{"compound": "La6Au2S", "space_group": "P21/c", "method": "r2SCAN", "main component Vzz of the EFG tensor at Au [×10²¹ V/m²]": 23.9, "quadrupole asymmetry parameter for gold": 0.45, "Au NQCC (absolute value) [MHz]": 316, "highest zero-field quadrupole resonance frequency of the Au nuclei [MHz]": 163}
{"compound": "Ag1 Au1 O2", "space_group": "Pmna", "method": "r2SCAN", "main component Vzz of the EFG tensor at Au [×10²¹ V/m²]": 19.2, "quadrupole asymmetry parameter for gold": 0.19, "Au NQCC (absolute value) [MHz]": 255, "highest zero-field quadrupole resonance frequency of the Au nuclei [MHz]": 128}
{"compound": "Ag2 Cl8 Ir1 Rb1", "space_group": "P-1", "method": "r2SCAN+rVV10", "main component Vzz of the EFG tensor at Ag [×10²¹ V/m²]": -1.16, "quadrupole asymmetry parameter for silver": 0.70}
{"compound": "Ir1 Sc2 Zr1", "space_group": "Pnma", "method": "r2SCAN", "main component Vzz of the EFG tensor at Ir [×10²¹ V/m²]": 33.2, "quadrupole asymmetry parameter for iridium": 0.51, "Ir NQCC (absolute value) [MHz]": 654, "highest zero-field quadrupole resonance frequency of the Ir nuclei [MHz]": 341}
{"compound": "Nb3AuGa", "space_group": "P213", "method": "r2SCAN", "main component Vzz of the EFG tensor at Au [×10²¹ V/m²]": -14.9, "quadrupole asymmetry parameter for gold": 0.00}
{"compound": "Ag1 Cl8 Hg2 Tl1", "space_group": "P-1", "method": "r2SCAN+rVV10", "main component Vzz of the EFG tensor at Hg [×10²¹ V/m²]": -41.7, "quadrupole asymmetry parameter for mercury": 0.18}
{"compound": "Co1 La2 Si2", "space_group": "C2/m", "method": "r2SCAN", "main component Vzz of the EFG tensor at Co [×10²¹ V/m²]": -5.27, "quadrupole asymmetry parameter for cobalt": 0.81, "Co NQCC (absolute value) [MHz]": 53.5, "highest zero-field quadrupole resonance frequency of the Co nuclei [MHz]": 10.7}
{"compound": "La2OsO5", "space_group": "I4/m", "method": "r2SCAN", "main component Vzz of the EFG tensor at Os [×10²¹ V/m²]": 75.9, "quadrupole asymmetry parameter for osmium": 0.00}
{"compound": "Au1 O1 Ti2 Zr1", "space_group": "P4/mmm", "method": "r2SCAN", "main component Vzz of the EFG tensor at Au [×10²¹ V/m²]": 6.89, "quadrupole asymmetry parameter for gold": 0.00, "Au NQCC (absolute value) [MHz]": 91.1, "highest zero-field quadrupole resonance frequency of the Au nuclei [MHz]": 45.6}
{"compound": "Al1 Au1 La4", "space_group": "P2_1/m", "method": "r2SCAN", "main component Vzz of the EFG tensor at Au [×10²¹ V/m²]": 32.2, "quadrupole asymmetry parameter for gold": 0.48, "Au NQCC (absolute value) [MHz]": 426, "highest zero-field quadrupole resonance frequency of the Au nuclei [MHz]": 221}
{"compound": "Ag1 Au1 Ba1", "space_group": "P-6m2", "method": "r2SCAN", "main component Vzz of the EFG tensor at Au [×10²¹ V/m²]": 24.4, "quadrupole asymmetry parameter for gold": 0.00, "Au NQCC (absolute value) [MHz]": 323, "highest zero-field quadrupole resonance frequency of the Au nuclei [MHz]": 161}
{"compound": "skutterudite YOs4P12", "method": "r2SCAN", "main component Vzz of the EFG tensor at Os [×10²¹ V/m²]": 22.1, "quadrupole asymmetry parameter for osmium": 0.00, "Os NQCC (absolute value) [MHz]": 459, "highest zero-field quadrupole resonance frequency of the Os nuclei [MHz]": 229}
{"compound": "Ba8NiAu2", "space_group": "C2/m", "method": "r2SCAN", "main component Vzz of the EFG tensor at Au [×10²¹ V/m²]": -7.74, "quadrupole asymmetry parameter for gold": 0.31}
{"compound": "Ir1 Na1 O6 Rb3", "space_group": "R-3c", "method": "r2SCAN", "main component Vzz of the EFG tensor at Ir [×10²¹ V/m²]": -34.2, "quadrupole asymmetry parameter for iridium": 0.01, "Ir NQCC (absolute value) [MHz]": 674, "highest zero-field quadrupole resonance frequency of the Ir nuclei [MHz]": 337}
{"compound": "Hg1 S1 Tl2", "space_group": "R3m", "method": "r2SCAN+rVV10", "main component Vzz of the EFG tensor at Hg [×10²¹ V/m²]": -4.49, "quadrupole asymmetry parameter for mercury": 0.00, "Hg NQCC (absolute value) [MHz]": 42.0, "highest zero-field quadrupole resonance frequency of the Hg nuclei [MHz]": 21.0}
{"compound": "Hf1 Pt6 Ti5", "space_group": "Cmmm", "method": "r2SCAN", "main component Vzz of the EFG tensor at Hf [×10²¹ V/m²]": -7.27, "quadrupole asymmetry parameter for hafnium": 0.10, "Hf NQCC (absolute value) [MHz]": 592, "highest zero-field quadrupole resonance frequency of the Hf nuclei [MHz]": 127}